Simulation summary

rev-vdW-DF2//r2SCAN+rVV10 run on amorphous SiO2 with 4.1 OH per nm², reaction O-H* + WF6 → O-WF5* + HF at a full inhibitor layer of acetic acid (bound by AcOH + OH* → C2H3O2* + H2O; 3.4 per nm²), less one molecule per cell,, 1.45 nm² cell (remark: not checked against measurements; one patch of a glass that a learned potential made; the slab has a lower form) finished: energy of the transition state with respect to the separated reactants = 0.62 eV, surface reaction barrier starting from the adsorbed state = 0.87 eV, shift of the transition-state energy by the inhibitor, inhibited less uninhibited surface, each at its best site = 0.42 eV, final-state energy with products adsorbed, relative to reactants at infinite separation = -0.38 eV, reaction energy including product desorption, relative to the separated reactants = 0.03 eV
optB88-vdW//r2SCAN+rVV10 run on bare Ru(0001) surface, reaction HfCp2Cl2 → C10H9Cl2Hf* + H* (by C-H scission; HfCp2Cl2 = dichlorobis(cyclopentadienyl)hafnium) at a full inhibitor layer of acetic acid (bound by AcOH → C2H3O2* + ½ H2; 7.6 per nm²), 1.57 nm² supercell (remark: not checked against measurements; a surface atom is drawn up, over an unknown barrier; from a constrained structure, not a true saddle) finished: energy of the transition state with respect to the separated reactants = 5.22 eV, surface reaction barrier starting from the adsorbed state = 5.82 eV, shift of the transition-state energy by the inhibitor, inhibited less uninhibited surface, each at its best site = 6.60 eV
ωB97M-V//r2SCAN+rVV10 run on amorphous Si3N4 with 4.3 NH2 and 4.3 NH per nm², reaction N-H* + Hf(OiPr)4 → N-Hf(OiPr)3* + iPrOH (Hf(OiPr)4 = tetraisopropoxohafnium) at a full inhibitor layer of acetylacetone (enol) (bound by Hacac + NH2* → C5H7O2* + NH3; 3.4 per nm²), less one molecule per cell,, 1.16 nm² cell (remark: not checked against measurements; from a constrained structure, not a true saddle; its edge-sharing tetrahedra may be unusually reactive; one patch of a glass that a learned potential made; the slab has a lower form) finished: energy of the transition state with respect to the separated reactants = 1.09 eV, shift of the transition-state energy by the inhibitor, inhibited less uninhibited surface, each at its best site = 2.31 eV
optB88-vdW//r2SCAN+rVV10 run on bare W(110) surface, reaction Hf(NMe2)4 → C8H23HfN4* + H* (by C-H scission; Hf(NMe2)4 = tetrakis(dimethylamido)hafnium) at a full inhibitor layer of butylphosphonic acid (bound by BuPO3H2 → PC4H10O3* + ½ H2; 5.4 per nm²), 1.48 nm² supercell (remark: not checked against measurements; a structure isn't fully relaxed; from a constrained structure, not a true saddle) finished: energy of the transition state with respect to the separated reactants = 8.02 eV, surface reaction barrier starting from the adsorbed state = 9.00 eV, shift of the transition-state energy by the inhibitor, inhibited less uninhibited surface, each at its best site = 10.95 eV